Simulation summary

Compound  Space group  Method  Formation energy [eV/atom]
Ti3Ni3PdAs4  Pm, #6  DFT-r2SCAN  -0.74
Y3Ni6Al2  Im-3m, #229  DFT-r2SCAN  -0.53
Pd6Sb2P  P-62m, #189  DFT-r2SCAN  -0.41
FeRh4Al3  P4/mmm, #123  DFT-r2SCAN  -0.94